First-principles data

* parascandolaite (potassium magnesium fluoride), Mg self-interstitial: r2SCAN with HSE06 band edges (remark: further charges may be stable) transition level above valence band (+2/+1) 7.32 eV, transition level below conduction band (+2/+1) 2.28 eV, transition level above valence band (+1/0) 8.65 eV, transition level below conduction band (+1/0) 0.96 eV
* monoclinic Ba4Fe3Se10 (001) (P21/c, no. 14), Se-terminated, with Ba beneath: r2SCAN+rVV10 moment within spheres of topmost atoms (Fe) 3.53 μB
* orthorhombic CaPdPt2O6 (021) (Cmmm, no. 65), terminated by 2 O, with O beneath: r²SCAN surface energy 1.2 J/m²
* rhombohedral Ca3Au4 (14-50) (R-3, no. 148), Au-terminated, with Ca beneath: r²SCAN outer atoms move out from slab middle (Au) -0.22 Å
* ZnWO4 (P2/c), (010) surface, ending in 2 O over Zn, from the bulk band edges: HSE06 electron affinity 3.8 eV
* alpha-silver aluminate, Mg-for-Al substitution, at the chemical potentials of the host's decomposition phases: r2SCAN with HSE06 band edges formation energy with Fermi level at valence band top (charge 0) 1.83 eV, formation energy with Fermi level at valence band top (charge -1) 1.98 eV
* Cs2CrO4 (Pnma), (100) surface, ending in Cs over 2 O, O, Cr and O: r²SCAN outer atoms move out from slab middle (Cs) 0.24 Å
* triclinic C10H12CdN4O4 (P-1, no. 2), O monovacancy, 2i Wyckoff site with reduced coordinates (0.13, 0.29, 0.89): DD-RSH-CAM transition level above valence band (+2/0) 2.84 eV, transition level below conduction band (+2/0) 3.92 eV, transition level above valence band (0/-1) 5.38 eV, transition level below conduction band (0/-1) 1.38 eV
* Hf3SnO8 (P2), (001) surface, ending in 2 O over 2 Hf, from the bulk band edges: HSE06 ionization potential 8.3 eV
* orthorhombic cordierite Mg2Al4Si5O18, Mg monovacancy: HSE06 (remark: further charges may be stable) transition level above valence band (-1/-2) 1.89 eV, transition level below conduction band (-1/-2) 4.84 eV
* orthorhombic Sr2LaTa3O11 (100) (Immm, no. 71), Sr2LaTa3O11-terminated, with Sr2LaTa3O11 beneath, from the bulk band edges: r²SCAN electron affinity 1.9 eV
* tetragonal Li4UO5 (I4/m, no. 87), O monovacancy, 8h position, fractional coordinates 0.09, 0.71, 0: r2SCAN with HSE06 band edges (remark: further charges may be stable) transition level above valence band (+2/+1) 2.10 eV, transition level below conduction band (+2/+1) 1.93 eV
* monoclinic hafnia, O monovacancy: HSE06 (remark: another spin is within 0.1 eV) net spin moment (charge -2) 2 μB
* brownmillerite barium indate, Ba monovacancy: r2SCAN with HSE06 band edges (remark: further charges may be stable) transition level above valence band (-1/-2) 0.63 eV, transition level below conduction band (-1/-2) 1.55 eV
* orthorhombic perovskite lanthanum gallate (011), terminated by a half-occupied layer of O, with a half-occupied layer of Ga, a half-occupied layer of O and LaO beneath: r²SCAN outer atoms move out from slab middle (O) -0.19 Å
* orthorhombic Y5Ir2In4 (010) (Pbam, no. 55), In-terminated, with Y beneath: r²SCAN work function 3.6 eV
* tetragonal BeZnSi2P4 (001) (I-4, no. 82), terminated by a half-occupied layer of ZnSi, with 2 P beneath, from the bulk band edges: HSE06 ionization potential 5.1 eV
* ZnZrNb2O8 (P2), F on O's site, site 2e at 0.28 0.8 0.81: r2SCAN with HSE06 band edges zero phonon line (hole capture at charge 0) 4.15 eV, relaxation energy (hole capture at charge 0) 0.99 eV, mean phonon energy (hole capture at charge 0) 69 meV, lower bound on the Huang Rhys factor (hole capture at charge 0) 14.5, classical barrier to nonradiative capture (hole capture at charge 0) 2.52 eV, emission peak if radiative (hole capture at charge 0) 3.16 eV
* monoclinic Na8Ga2O7 (P21/c, no. 14): r2SCAN with HSE06 band edges (remark: only lower bounds) p type limit above valence band 0.68 eV, n type limit below conduction band -0.28 eV
* monoclinic gallium(III) oxide, Ti-for-Ga substitution adjacent to a Ga monovacancy: HSE06 (remark: the host may rearrange around v_Ga(-2); v_Ga can rearrange into a lower defect) binding energy (positive if they attract) (Fermi level at mid-gap) 1.62 eV
* orthorhombic ZrNiSi (001) (Pnma, no. 62), Ni-terminated, with Si beneath: r²SCAN surface energy 2.4 J/m²
* monoclinic C18H6F6N2O4 (P21/c, no. 14): r2SCAN+rVV10 calculated band gap 2.8 eV
* Ba2La2Co4O11 (Pmmm): r²SCAN energy of formation -2.3 eV per atom
* Ce0.743Zr0.257O2 (Fm-3m, no. 225), random-alloy phase: HSE06 calculated band gap with spin-orbit coupling 3.43 eV